Relaxed structures from a DFT study of a Si vacancy near the interface of SiO2 on Si(111)

They can include metastable forms and reference structures, such as a clean host or a free molecule. Learned potentials proposed many of the starting structures, and made any amorphous part.

A periodic cell (H6O85Si181, charge +2), relaxed in r2SCAN:
272
Lattice="11.5491 0 0 0 13.3358 0 -0.2515 0.7446 30.4363" pbc="T T T"
Si 9.529 3.631 0.541
Si 7.608 0.201 0.628
Si 11.431 0.282 0.667
Si 1.947 3.456 0.731
Si 0.024 6.904 0.727
Si 3.747 6.928 0.716
Si 1.847 10.268 0.696
Si 5.6 10.34 0.663
Si 9.582 10.263 0.652
Si 3.776 0.388 0.763
Si 5.66 3.587 0.836
Si 7.605 6.851 0.826
Si 7.583 9.168 1.322
Si 7.645 2.456 1.389
Si 11.447 2.509 1.412
Si 1.844 12.515 1.397
Si 1.891 5.722 1.477
Si 9.601 5.812 1.468
Si 11.486 9.149 1.485
Si 3.751 9.151 1.492
Si 5.671 12.526 1.488
Si 9.538 12.473 1.458
Si 5.65 5.811 1.568
Si 3.795 2.488 1.764
Si 7.612 9.159 3.726
Si 7.637 2.477 3.783
Si 11.457 2.513 3.787
Si 1.867 5.781 3.836
Si 9.582 5.812 3.821
Si 3.778 9.149 3.837
Si 11.476 9.141 3.839
Si 1.858 12.485 3.77
Si 5.692 12.496 3.839
Si 9.538 12.478 3.809
Si 5.681 5.819 3.898
Si 3.784 2.488 4.061
Si 1.779 1.339 4.631
Si 9.572 1.36 4.606
Si 7.644 4.699 4.592
Si 11.484 4.707 4.635
Si 1.854 8.028 4.606
Si 5.712 8.057 4.619
Si 9.529 8.054 4.587
Si 3.767 11.378 4.612
Si 7.619 11.361 4.59
Si 11.481 11.408 4.601
Si 5.742 1.359 4.67
Si 3.768 4.725 4.726
Si 9.514 1.41 6.949
Si 7.643 4.696 6.947
Si -0.054 11.341 6.945
Si 1.888 1.375 6.969
Si 5.736 1.383 7.004
Si 3.773 4.718 7.045
Si 11.485 4.721 6.979
Si 1.843 8.042 6.955
Si 5.718 8.038 6.973
Si 9.553 8.052 6.954
Si 3.791 11.358 6.97
Si 7.629 11.363 6.951
Si 3.789 0.223 7.8
Si 7.673 0.231 7.791
Si 1.822 3.586 7.804
Si 5.731 3.605 7.779
Si 9.584 3.595 7.774
Si 7.642 6.926 7.778
Si 11.478 6.95 7.766
Si 3.779 6.961 7.791
Si 1.862 10.278 7.773
Si 5.722 10.257 7.778
Si 9.56 10.297 7.781
Si 7.63 0.253 10.135
Si 1.871 3.601 10.145
Si 5.74 3.604 10.12
Si 9.543 3.613 10.116
Si -0.056 6.933 10.124
Si 3.79 6.933 10.132
Si 7.628 6.933 10.141
Si 1.84 10.224 10.12
Si 5.713 10.267 10.132
Si 9.563 10.251 10.14
Si 3.801 0.272 10.16
Si -0.086 13.581 10.262
Si -0.082 2.506 10.867
Si 3.813 2.518 10.904
Si 7.648 2.469 10.908
Si 1.87 5.824 10.926
Si 5.7 5.811 10.929
Si 9.568 5.838 10.902
Si 3.782 9.152 10.897
Si 7.635 9.16 10.933
Si 1.87 12.447 10.861
Si 5.718 12.475 10.948
Si -0.082 9.135 10.963
Si 9.514 12.461 10.955
Si -0.076 2.467 13.24
Si 9.585 5.832 13.245
Si 3.768 9.148 13.234
Si 1.821 12.452 13.236
Si 3.828 2.545 13.251
Si 7.666 2.465 13.254
Si 1.885 5.812 13.287
Si 5.693 5.796 13.289
Si -0.094 9.123 13.339
Si 7.646 9.164 13.294
Si 5.712 12.487 13.313
Si 9.514 12.486 13.353
Si 1.897 1.372 13.846
Si 5.721 1.401 14.039
Si -0.051 4.702 14.024
Si 7.668 4.697 13.955
Si 5.701 8.043 13.969
Si 3.772 11.354 14.026
Si 9.573 1.384 14.131
Si 1.872 8.031 14.071
Si -0.116 11.363 14.079
Si 3.775 4.728 14.205
Si 9.515 8.01 14.152
Si 7.588 11.348 14.207
Si 1.929 1.344 16.132
Si 7.697 4.656 16.267
Si 5.695 8.038 16.284
Si 5.714 1.411 16.38
Si -0.018 4.707 16.376
Si 1.883 8.033 16.425
Si 3.732 11.347 16.376
Si 11.374 11.361 16.437
Si 9.607 1.406 16.527
Si 9.48 7.939 16.545
Si 7.551 11.333 16.634
Si 3.775 4.731 16.651
Si 3.797 13.583 17.039
Si 1.765 10.272 17.111
Si 0.071 13.619 17.077
Si 1.814 3.45 17.16
Si 5.804 3.639 17.174
Si 7.45 6.787 17.179
Si -0.036 6.921 17.181
Si 7.607 13.648 17.191
Si 9.62 3.678 17.256
Si 3.853 7.048 17.328
Si 5.552 10.152 17.288
Si 9.494 10.155 17.326
H 3.737 13.617 18.518
O 0.553 13.789 18.65
O 1.515 2.996 18.729
O 6.914 6.465 18.725
O 1.647 10.321 18.738
O 7.418 0.552 18.809
O 6.155 3.869 18.775
O 9.739 3.911 18.889
O 4.135 7.44 18.925
O 5.226 9.854 18.894
O 9.572 9.932 18.966
Si 0.164 6.825 19.521
Si 1.196 1.636 19.562
Si 6.564 5.168 19.671
H 1.202 5.841 19.899
Si 4.53 8.729 19.874
O 10.24 6.29 20.037
O 7.98 11.669 20.032
O 0.591 8.296 20.107
Si 9.527 4.829 20.228
Si 1.605 9.572 20.167
Si 8.03 13.275 20.163
O 2.544 1.103 20.267
O 9.542 13.789 20.345
Si 8.903 10.385 20.374
O 7.934 4.898 20.481
O 3.131 9.193 20.535
O 0.118 1.919 20.72
O 5.302 5.372 20.671
O 7.982 9.246 21.045
O 5.531 8.493 21.141
O 1.102 10.657 21.238
Si 10.631 0.906 21.445
O 10.036 10.757 21.437
O 7.202 13.753 21.426
O 4.78 1.398 21.532
O 10.169 4.184 21.539
Si 3.182 1.474 21.7
Si 6.71 9.175 22.049
Si -0.129 11.31 22.036
O -0.145 12.922 21.955
O 2.729 2.972 22.133
Si 5.181 5.523 22.282
Si 6.033 0.88 22.399
O 9.997 1.797 22.647
O 1.373 6.832 22.587
O 6.306 10.652 22.58
O 6.631 6.114 22.664
O 3.928 6.457 22.745
O 2.663 13.781 22.846
Si 10.442 3.352 22.885
H 0.582 7.22 22.969
O 5.112 4.119 23.083
O 0.435 3.398 23.266
O 5.561 13.002 23.326
O 6.619 2.026 23.358
Si 2.004 3.392 23.53
O 7.097 8.427 23.453
Si 2.544 6.355 23.605
O -0.017 10.852 23.566
Si 6.034 11.575 23.877
Si 7.02 6.908 24.001
Si 6.001 3.282 24.137
O 9.707 4.035 24.135
O 2.444 4.821 24.074
Si 2.284 0.712 24.408
O 8.42 6.348 24.624
O 2.382 2.301 24.664
O 0.757 13.621 24.668
O 7.226 4.075 24.798
O 4.821 11.038 24.795
O 7.335 11.747 24.843
O 2.293 10.871 24.935
H 9.862 13.087 24.858
O 5.79 6.624 25.043
O 2.376 7.168 25.007
Si 0.709 10.591 24.973
Si 8.643 4.784 25.058
O 0.561 9.031 25.316
O 5.046 2.838 25.363
O 3.308 13.239 25.361
Si 3.543 11.651 25.571
Si 11.111 13.078 25.616
Si 1.472 7.948 26.092
O 0.02 11.573 26.06
Si 7.538 11.979 26.433
O 9.08 4.677 26.616
Si 5.735 6.273 26.627
O 7.513 13.548 26.823
O 10.934 0.666 26.923
Si 5.097 3.256 26.921
O 8.941 11.304 26.89
O 5.805 4.712 27.034
O 0.357 7.13 26.97
O 7.042 7.044 27.147
O 2.476 8.608 27.187
O 3.756 11.423 27.166
O 4.367 6.803 27.272
O 6.37 11.252 27.256
O 3.634 3.327 27.583
O 5.915 2.137 27.743
O 8.488 2.418 27.805
O 10.932 3.181 27.818
O 10.635 9.38 27.792
Si 7.304 1.354 27.942
O 1.557 1.777 27.927
Si 9.411 3.727 27.88
Si -0.045 1.677 28.023
Si 3.761 8.086 28.016
Si 5.018 10.833 27.989
O 9.474 7.055 28.105
Si 10.913 7.793 28.069
O 4.898 9.226 28.069
Si 9.315 10.281 28.078
Si 7.973 7.632 28.287
O 8.076 9.245 28.275
Si 2.689 2.642 28.68
O 9.198 4.448 29.328
O 7.327 0.723 29.435
O 11.067 1.083 29.469
O 0.017 7.633 29.539
O 3.36 7.667 29.52
O 9.486 11.121 29.453
O 5.067 11.383 29.506
O 3.52 1.59 29.613
O 1.995 3.819 29.583
H 1.598 10.961 29.641
O 7.27 7.209 29.669
H 5.23 4.32 29.793

A periodic cell (H6O85Si181), relaxed in r2SCAN:
272
Lattice="11.5491 0 0 0 13.3358 0 -0.2515 0.7446 30.4363" pbc="T T T"
Si 9.578 3.587 0.581
Si 7.67 0.19 0.676
Si 11.478 0.26 0.684
Si 0.054 6.874 0.741
Si 3.782 6.884 0.739
Si 1.897 10.22 0.673
Si 9.625 10.249 0.689
Si 5.648 10.318 0.681
Si 3.833 0.362 0.751
Si 1.989 3.421 0.771
Si 5.751 3.539 0.892
Si 7.638 6.824 0.859
Si 1.906 12.474 1.347
Si 7.627 9.144 1.352
Si 7.732 2.416 1.51
Si 11.49 2.469 1.477
Si 1.918 5.687 1.5
Si 9.636 5.778 1.492
Si 3.799 9.114 1.497
Si 11.532 9.118 1.486
Si 5.725 12.505 1.502
Si 9.593 12.46 1.511
Si 5.688 5.772 1.599
Si 3.857 2.455 1.766
Si 1.93 12.454 3.709
Si -0.014 9.125 3.841
Si 3.826 9.112 3.844
Si 7.663 9.139 3.759
Si 7.765 2.41 3.924
Si 11.511 2.437 3.865
Si 1.896 5.732 3.861
Si 5.716 5.775 3.932
Si 9.623 5.782 3.854
Si 5.759 12.472 3.856
Si 9.625 12.469 3.876
Si 3.846 2.443 4.056
Si 1.879 1.282 4.626
Si 7.686 4.669 4.632
Si 1.896 7.982 4.6
Si 5.758 8.021 4.631
Si 9.588 8.036 4.599
Si 3.825 11.347 4.603
Si 7.686 11.345 4.616
Si 0.033 11.375 4.588
Si 5.802 1.334 4.693
Si -0.037 4.653 4.666
Si 3.797 4.673 4.741
Si 9.689 1.287 4.856
Si 1.699 0.961 6.944
Si 1.875 8.014 6.948
Si 0.215 11.671 6.921
Si 5.743 1.358 7.023
Si 11.482 4.65 7.013
Si 7.656 4.708 6.984
Si 5.732 7.991 6.986
Si 9.633 8.134 6.97
Si 3.878 11.323 6.968
Si 7.708 11.362 6.981
Si 3.703 4.594 7.062
Si 9.698 1.268 7.347
Si 1.918 10.255 7.715
Si 9.748 10.449 7.741
Si 3.798 0.204 7.75
Si 7.641 0.23 7.83
Si 1.749 3.342 7.763
Si 5.719 3.596 7.771
Si 9.548 3.573 7.818
Si -0.044 6.913 7.754
Si 3.771 6.874 7.769
Si 7.697 6.962 7.773
Si 5.787 10.219 7.766
Si 11.164 0.382 9.862
Si 3.686 0.267 10.109
Si 1.787 3.557 10.105
Si 5.686 3.611 10.113
Si 3.744 6.939 10.11
Si -0.08 6.953 10.112
Si 7.602 6.97 10.135
Si 1.804 10.288 10.063
Si 5.684 10.277 10.119
Si 9.56 10.321 10.105
Si 9.494 3.666 10.151
Si 7.519 13.581 10.163
Si 1.638 12.556 10.687
Si 3.748 2.513 10.872
Si 7.595 2.483 10.905
Si 11.377 2.496 10.882
Si 1.828 5.799 10.881
Si 5.665 5.83 10.904
Si 9.531 5.883 10.909
Si 3.731 9.178 10.855
Si 7.628 9.204 10.898
Si 11.447 9.17 10.923
Si 5.598 12.485 10.941
Si 9.447 12.52 10.961
Si 1.718 12.493 13.094
Si 3.771 2.55 13.222
Si 7.613 2.48 13.25
Si 11.41 2.491 13.229
Si 1.842 5.813 13.25
Si 9.549 5.861 13.249
Si 3.725 9.169 13.194
Si 5.655 5.818 13.265
Si 7.618 9.194 13.267
Si 11.423 9.152 13.304
Si 5.637 12.496 13.299
Si 9.447 12.513 13.337
Si 1.832 1.383 13.818
Si 7.628 4.718 13.943
Si 5.665 8.07 13.934
Si 5.664 1.413 14.025
Si -0.092 4.713 14.018
Si 1.833 8.039 14.028
Si 3.666 11.389 13.954
Si 11.379 11.396 14.041
Si 9.522 1.403 14.134
Si 9.483 8.041 14.136
Si 3.734 4.738 14.17
Si 7.531 11.374 14.189
Si 1.885 1.351 16.105
Si 7.664 4.674 16.258
Si 5.662 8.056 16.254
Si 3.677 11.359 16.314
Si 5.671 1.423 16.37
Si -0.051 4.723 16.369
Si 1.85 8.044 16.387
Si 11.339 11.38 16.406
Si 9.567 1.419 16.527
Si 9.445 7.966 16.531
Si 3.74 4.746 16.621
Si 7.506 11.348 16.618
Si 3.749 13.586 17.013
Si 1.785 3.459 17.139
Si 1.726 10.283 17.076
Si 0.035 13.632 17.07
Si 5.766 3.655 17.159
Si 9.588 3.69 17.247
Si 7.416 6.807 17.162
Si -0.07 6.941 17.165
Si 7.565 13.661 17.186
Si 3.82 7.065 17.3
Si 5.503 10.174 17.25
Si 9.46 10.182 17.309
H 3.686 13.592 18.493
O 0.531 0.455 18.648
O 1.509 2.996 18.719
O 6.882 6.489 18.718
O 1.63 10.311 18.71
O 7.385 0.555 18.814
O 6.109 3.891 18.767
O 9.718 3.92 18.887
O 4.107 7.456 18.905
O 5.177 9.88 18.866
O 9.558 9.97 18.959
Si 1.185 1.638 19.547
Si 0.135 6.845 19.497
Si 6.536 5.188 19.654
Si 4.503 8.747 19.846
H 1.174 5.86 19.881
O 10.217 6.303 20.034
O 0.564 8.308 20.114
Si 1.583 9.58 20.142
O 7.964 11.685 20.064
Si 9.502 4.844 20.215
Si 8.014 13.292 20.16
O 2.53 1.105 20.268
O 9.528 13.807 20.338
Si 8.892 10.399 20.37
O 7.907 4.913 20.465
O 3.107 9.2 20.527
O 0.115 1.925 20.718
O 5.288 5.389 20.679
O 7.971 9.254 21.036
O 5.511 8.521 21.119
O 1.087 10.682 21.204
Si 10.62 0.918 21.437
O 10.023 10.753 21.449
O 7.203 13.781 21.434
O 4.771 1.396 21.54
O 10.136 4.201 21.537
Si 3.172 1.474 21.696
Si 6.696 9.183 22.035
Si -0.137 11.316 22.026
O -0.171 12.929 21.959
O 2.728 2.973 22.134
Si 5.181 5.529 22.288
Si 6.03 0.891 22.406
O 9.99 1.811 22.642
O 1.38 6.845 22.596
O 6.306 10.657 22.589
O 6.636 6.109 22.67
O 3.935 6.466 22.765
O 2.657 13.783 22.848
Si 10.431 3.368 22.877
H 0.595 7.254 22.967
O 5.109 4.128 23.094
O 0.429 3.417 23.245
O 5.573 13.009 23.335
O 6.61 2.037 23.369
O 7.086 8.426 23.437
Si 1.995 3.397 23.523
Si 2.546 6.361 23.616
O 0.011 10.848 23.553
Si 6.044 11.581 23.888
Si 7.024 6.912 24.003
O 9.71 4.043 24.142
O 2.439 4.824 24.071
Si 6 3.294 24.151
Si 2.281 0.714 24.411
O 8.426 6.355 24.629
O 2.367 2.306 24.66
O 0.756 13.615 24.67
O 7.232 4.084 24.804
O 4.825 11.049 24.799
O 7.346 11.75 24.855
H 9.862 13.101 24.879
O 2.374 7.166 25.021
Si 0.718 10.591 24.971
O 2.302 10.875 24.956
Si 8.65 4.791 25.074
O 5.803 6.63 25.052
O 0.571 9.031 25.317
O 5.049 2.853 25.379
O 3.308 13.246 25.365
Si 3.552 11.659 25.588
Si 11.114 13.079 25.63
Si 1.466 7.944 26.107
O 0.014 11.566 26.052
Si 7.544 11.959 26.454
O 9.094 4.686 26.629
Si 5.743 6.282 26.639
Si 5.112 3.263 26.943
O 8.948 11.288 26.911
O 7.501 13.52 26.865
O 10.962 13.992 26.942
O 5.822 4.721 27.042
O 0.34 7.124 26.964
O 7.04 7.063 27.164
O 2.463 8.591 27.212
O 6.373 11.201 27.238
O 3.773 11.434 27.18
O 4.362 6.803 27.26
O 3.648 3.334 27.598
O 5.938 2.14 27.749
O 8.509 2.409 27.743
O 10.953 3.178 27.799
O 10.642 9.368 27.818
O 1.581 1.771 27.935
Si 9.429 3.716 27.888
Si 7.327 1.357 27.964
Si -0.022 1.679 28.041
Si 3.754 8.067 28.039
Si 5.029 10.82 28.007
O 9.473 7.046 28.116
Si 10.915 7.777 28.09
O 4.88 9.217 28.082
Si 9.326 10.276 28.114
Si 7.976 7.629 28.317
O 8.087 9.242 28.308
Si 2.715 2.63 28.701
O 9.213 4.389 29.355
O 7.384 0.773 29.468
O 11.075 1.103 29.482
O 0.034 7.591 29.543
O 3.378 7.62 29.534
O 9.501 11.125 29.477
O 5.117 11.373 29.515
O 3.574 1.575 29.595
O 2.006 3.788 29.608
H 1.658 10.869 29.619
O 7.278 7.194 29.691
H 5.414 4.254 29.839

A periodic cell (H6O85Si181, charge -3, net moment 1 μB), relaxed in r2SCAN:
272
Lattice="11.5491 0 0 0 13.3358 0 -0.2515 0.7446 30.4363" pbc="T T T"
Si 9.552 3.6 0.579
Si 7.63 0.198 0.668
Si 11.441 0.28 0.705
Si 0.041 6.89 0.748
Si 1.861 10.27 0.734
Si 5.618 10.331 0.708
Si 9.594 10.259 0.679
Si 3.787 0.382 0.796
Si 1.97 3.444 0.765
Si 3.774 6.915 0.771
Si 5.723 3.562 0.874
Si 7.626 6.843 0.865
Si 7.6 9.16 1.366
Si 7.698 2.429 1.49
Si 11.473 2.503 1.456
Si 1.907 5.71 1.515
Si 9.62 5.788 1.495
Si 3.764 9.144 1.537
Si 11.495 9.128 1.495
Si 1.851 12.518 1.455
Si 5.685 12.522 1.522
Si 9.547 12.464 1.491
Si 5.683 5.791 1.615
Si 3.837 2.488 1.782
Si 11.468 2.451 3.842
Si 7.625 9.159 3.776
Si 1.829 12.504 3.839
Si 9.562 12.508 3.847
Si 7.789 2.382 3.913
Si 1.886 5.759 3.882
Si 9.607 5.778 3.861
Si 3.784 9.148 3.886
Si 11.482 9.141 3.852
Si 5.704 12.495 3.883
Si 5.726 5.783 3.952
Si 3.826 2.454 4.078
Si 7.687 4.638 4.644
Si 1.852 8.011 4.623
Si 5.724 8.037 4.643
Si 9.543 8.024 4.6
Si 3.754 11.389 4.641
Si 7.638 11.368 4.626
Si 11.454 11.364 4.637
Si 1.837 1.372 4.705
Si 5.799 1.358 4.719
Si 3.801 4.697 4.742
Si 11.507 4.66 4.671
Si 9.694 1.288 4.89
Si 7.775 4.574 7.009
Si -0.055 4.69 7.028
Si 5.722 8.037 7.002
Si 9.534 8.038 6.977
Si 1.823 8.108 6.978
Si 3.713 11.415 7.007
Si 7.596 11.393 6.998
Si 11.308 11.638 6.98
Si 1.57 1.328 7.059
Si 5.813 1.3 7.066
Si 3.809 4.71 7.07
Si 10.52 0.792 7.414
Si 3.697 0.332 7.735
Si 7.902 0.277 7.735
Si 9.711 3.319 7.741
Si 5.772 3.564 7.747
Si 11.475 6.937 7.74
Si 9.53 10.274 7.73
Si 1.697 10.386 7.703
Si 1.872 3.565 7.755
Si 7.645 6.852 7.756
Si 3.762 6.965 7.758
Si 5.664 10.281 7.751
Si 11.301 0.326 9.878
Si 3.709 0.275 10.104
Si 1.823 3.595 10.107
Si 5.729 3.595 10.095
Si 9.563 3.613 10.07
Si 7.613 6.943 10.123
Si -0.079 6.952 10.104
Si 3.76 6.957 10.106
Si 1.777 10.305 10.063
Si 5.672 10.294 10.11
Si 9.524 10.303 10.105
Si 7.601 13.569 10.074
Si 3.718 9.195 10.84
Si 1.691 12.549 10.771
Si 3.777 2.523 10.86
Si 7.654 2.461 10.854
Si 11.436 2.464 10.871
Si 1.846 5.822 10.887
Si 5.675 5.816 10.885
Si 9.547 5.83 10.867
Si 7.608 9.183 10.889
Si 11.428 9.167 10.913
Si 5.658 12.518 10.893
Si 9.512 12.522 10.936
Si 1.776 12.473 13.14
Si -0.093 2.495 13.209
Si 3.799 2.548 13.211
Si 7.651 2.468 13.206
Si 5.671 5.81 13.249
Si 9.569 5.844 13.216
Si 3.731 9.177 13.186
Si 1.859 5.828 13.253
Si 7.614 9.182 13.256
Si 11.426 9.151 13.296
Si 5.67 12.496 13.266
Si 9.475 12.494 13.307
Si 1.867 1.377 13.828
Si 7.648 4.702 13.915
Si 5.666 8.062 13.924
Si 5.701 1.412 13.997
Si -0.07 4.71 14.01
Si 1.841 8.048 14.029
Si 3.713 11.386 13.979
Si 11.405 11.392 14.043
Si 9.56 1.393 14.096
Si 9.489 8.027 14.111
Si 3.753 4.736 14.158
Si 7.558 11.369 14.166
Si 1.915 1.351 16.113
Si 7.682 4.671 16.234
Si 5.67 8.055 16.247
Si 5.704 1.42 16.344
Si 3.715 11.353 16.336
Si -0.033 4.72 16.362
Si 1.867 8.05 16.391
Si 11.362 11.373 16.407
Si 9.592 1.415 16.493
Si 9.455 7.964 16.511
Si 3.759 4.741 16.611
Si 7.524 11.339 16.596
Si 3.788 13.588 17.017
Si 1.803 3.459 17.143
Si 5.788 3.649 17.142
Si 7.43 6.804 17.143
Si 1.751 10.286 17.087
Si 0.055 13.629 17.059
Si 9.603 3.684 17.227
Si -0.059 6.941 17.156
Si 7.596 13.652 17.159
Si 3.834 7.057 17.295
Si 5.531 10.168 17.262
Si 9.475 10.18 17.297
H 3.751 13.609 18.499
O 0.525 0.457 18.656
O 1.52 3.003 18.736
O 6.9 6.485 18.711
O 1.642 10.315 18.732
O 7.42 0.539 18.798
O 6.129 3.88 18.763
O 9.719 3.91 18.881
O 4.118 7.442 18.914
O 5.217 9.862 18.891
O 9.552 9.97 18.961
Si 1.19 1.638 19.539
Si 0.145 6.837 19.479
Si 6.551 5.182 19.634
Si 4.52 8.73 19.845
H 1.182 5.854 19.875
O 10.235 6.289 20.046
O 0.581 8.292 20.125
Si 1.602 9.564 20.147
O 7.961 11.68 20.11
Si 9.508 4.833 20.201
Si 8.026 13.288 20.152
O 2.531 1.096 20.272
Si 8.898 10.39 20.371
O 9.544 13.787 20.354
O 7.914 4.916 20.468
O 3.126 9.187 20.537
O 0.133 1.916 20.733
O 5.3 5.385 20.667
O 5.52 8.496 21.133
O 7.985 9.244 21.054
O 1.107 10.648 21.236
Si 10.643 0.901 21.439
O 10.037 10.738 21.449
O 7.206 13.815 21.41
O 4.766 1.406 21.547
O 10.129 4.173 21.527
Si 3.166 1.471 21.695
Si 6.702 9.167 22.039
Si -0.125 11.296 22.03
O -0.146 12.91 21.957
O 2.715 2.968 22.139
Si 5.184 5.523 22.271
Si 6.035 0.895 22.393
O 1.38 6.826 22.608
O 6.304 10.641 22.589
O 10.015 1.788 22.653
O 6.631 6.106 22.674
O 3.934 6.452 22.758
Si 10.426 3.355 22.87
O 2.659 13.78 22.853
H 0.608 7.258 22.978
O 5.11 4.117 23.07
O 0.42 3.441 23.257
O 5.582 12.998 23.307
O 6.61 2.029 23.373
O 7.085 8.418 23.45
Si 1.986 3.394 23.528
Si 2.553 6.35 23.622
O 0 10.843 23.566
Si 6.048 11.576 23.879
Si 7.014 6.902 24.012
Si 5.986 3.289 24.144
O 9.682 4.022 24.127
O 2.451 4.813 24.079
Si 2.277 0.707 24.414
O 8.42 6.342 24.623
O 2.347 2.299 24.662
O 0.757 13.598 24.673
O 7.213 4.081 24.8
O 4.825 11.054 24.789
O 7.346 11.75 24.845
O 2.308 10.883 24.94
H 9.872 13.071 24.876
O 2.385 7.155 25.025
Si 0.726 10.585 24.975
Si 8.638 4.777 25.071
O 5.79 6.621 25.058
O 0.595 9.023 25.306
O 5.017 2.85 25.355
O 3.315 13.248 25.363
Si 3.556 11.66 25.588
Si 11.116 13.066 25.642
Si 1.478 7.936 26.116
O 0.032 11.557 26.064
Si 7.55 11.968 26.447
O 9.087 4.673 26.616
Si 5.733 6.26 26.649
O 7.527 13.533 26.833
Si 5.082 3.239 26.93
O 8.952 11.283 26.883
O 10.951 13.99 26.938
O 5.795 4.694 27.024
O 0.345 7.121 26.958
O 7.051 7.006 27.161
O 2.477 8.587 27.209
O 6.366 11.241 27.237
O 3.772 11.43 27.174
O 4.361 6.792 27.277
O 3.624 3.304 27.586
O 5.911 2.102 27.703
O 8.472 2.421 27.75
O 10.924 3.164 27.793
O 10.637 9.359 27.786
O 1.561 1.781 27.921
Si 9.408 3.718 27.899
Si 7.309 1.346 27.96
O 4.907 9.214 28.016
Si 5.032 10.822 28.012
Si -0.038 1.673 28.056
O 9.475 7.04 28.101
Si 10.916 7.774 28.093
Si 3.77 8.074 28.05
Si 9.316 10.261 28.091
O 8.072 9.225 28.22
Si 7.975 7.614 28.309
Si 2.691 2.628 28.716
O 9.189 4.42 29.336
O 7.333 0.745 29.446
O 11.07 1.082 29.482
O 0.035 7.599 29.536
O 3.403 7.672 29.549
O 9.468 11.096 29.452
O 5.095 11.346 29.518
O 3.518 1.56 29.615
O 2.004 3.816 29.588
O 7.271 7.223 29.683
H 1.634 10.963 29.674
H 5.353 4.307 29.819
